Within HSE06@PBE, a (10-10)-oriented surface of LiCaP [P-62m, No. 189] (film thickness 6.0 Å) is found to have a calculated band gap of 1.3 eV. CoPtNi [I4mm, No. 107] was studied in PET-OMat-S (machine-learned potential), where its energy of formation equals -0.1 eV per atom.